Simulation summary

formula  symmetry  theory  remark  result
orthorhombic RhAsS  #29  r2SCAN  signs depend on the cell's orientation  SHG coefficient d32 -13.6 pm/V; SHG coefficient d31 4.31 pm/V; SHG coefficient d33 -1.54 pm/V
monoclinic Cd₂Mg₂Te₃Se  #5  r2SCAN  signs depend on the cell's orientation  SHG coefficient d23 20.1 pm/V; SHG coefficient d16 -19.6 pm/V; SHG coefficient d14 13.3 pm/V; SHG coefficient d22 0.23 pm/V
orthorhombic AlCuCl₄  #33  r2SCAN  signs depend on the cell's orientation  SHG coefficient d33 -1.60 pm/V; SHG coefficient d32 0.82 pm/V; SHG coefficient d31 0.65 pm/V
tetragonal TaCu₂AgS₄  #111  r2SCAN  signs depend on the cell's orientation  SHG coefficient d14 -4.14 pm/V
chalcopyrite SnBeP₂  -  r2SCAN  signs depend on the cell's orientation  SHG coefficient d14 29.8 pm/V
rhombohedral TlIO₃  #160  r2SCAN  signs depend on the cell's orientation  SHG coefficient d33 -6.50 pm/V; SHG coefficient d31 -4.36 pm/V; SHG coefficient d22 2.67 pm/V
orthorhombic AlCuLa₂S₅  #36  r2SCAN  signs depend on the cell's orientation  SHG coefficient d31 7.23 pm/V; SHG coefficient d32 5.06 pm/V; SHG coefficient d33 1.30 pm/V
monoclinic Sr₂P₆O₁₇  #4  r2SCAN  signs depend on the cell's orientation  SHG coefficient d22 -0.29 pm/V; SHG coefficient d23 0.13 pm/V; SHG coefficient d14 -0.13 pm/V; SHG coefficient d16 0.10 pm/V
rhombohedral TiK₂Si₃O₉  #146  r2SCAN  signs depend on the cell's orientation  SHG coefficient d11 1.62 pm/V; SHG coefficient d33 -0.61 pm/V; SHG coefficient d31 0.45 pm/V; SHG coefficient d22 0.15 pm/V
monoclinic KH₂PO₃S  #8  r2SCAN  signs depend on the cell's orientation  SHG coefficient d11 -2.60 pm/V; SHG coefficient d32 1.20 pm/V; SHG coefficient d13 0.61 pm/V; SHG coefficient d31 0.61 pm/V; SHG coefficient d33 0.60 pm/V; SHG coefficient d12 0.31 pm/V
rhombohedral NbLi₇O₆  #146  r2SCAN  signs depend on the cell's orientation  SHG coefficient d22 -1.37 pm/V; SHG coefficient d31 0.10 pm/V; SHG coefficient d33 -0.07 pm/V; SHG coefficient d11 -0.04 pm/V
orthorhombic AlInP₂S₈  #16  r2SCAN  signs depend on the cell's orientation  SHG coefficient d14 2.79 pm/V